Simulation summary

When gaseous furan is calculated with ωB97M-V//ωB97X-D3(BJ), the IE_v is 8.93 eV and the IP_ad is 8.70 eV.
We ran PBE0-D3(BJ)//ωB97X-D3(BJ) on gaseous AlH2I (name: dihydridoiodoaluminium) and found that its IE_v is 9.71 eV and its IP_ad is 9.46 eV.
We ran PBE0-D3(BJ)//ωB97X-D3(BJ) on gaseous TaCl4I (name: tetrachloroiodotantalum) (remark: not checked against measurements) and found that its IE_v is 9.75 eV, its IP_ad is 9.07 eV and its AEA is 2.66 eV.
When gaseous GaMe2Br (name: bromodimethylgallium) is calculated with CCSD(T)//ωB97X-D3(BJ), the IE_v is 9.86 eV.
We ran ωB97M-V//ωB97X-D3(BJ) on gaseous SnMe3(SiMe3) (name: trimethyl(trimethylsilyl)tin) (remark: not checked against measurements) and found that its IE_v is 8.41 eV and its IP_ad is 7.60 eV.
When gaseous CrCl3 (name: chromium trichloride) is calculated with r²SCAN-D4//ωB97X-D3(BJ) (remark: not checked against measurements), the IE_v is 9.88 eV, the IP_ad is 9.75 eV, the vertical first electron affinity is 2.68 eV, the AEA is 3.29 eV and the vertical detachment energy (VDE) of the anion is 3.87 eV.
We ran ωB97M-V//ωB97X-D3(BJ) on gaseous OsI3 (name: osmium triiodide) (remark: not checked against measurements) and found that its IE_v is 8.43 eV, its IP_ad is 8.20 eV and its AEA is 3.40 eV.
We ran r²SCAN-D4//ωB97X-D3(BJ) on gaseous Mg(thd)2 (name: bis(2,2,6,6-tetramethyl-3,5-heptanedionato)magnesium) (remark: not checked against measurements) and found that its IE_v is 7.67 eV, its IP_ad is 7.52 eV, its AEA is 0.49 eV and its vertical detachment energy (VDE) of the anion is 0.73 eV.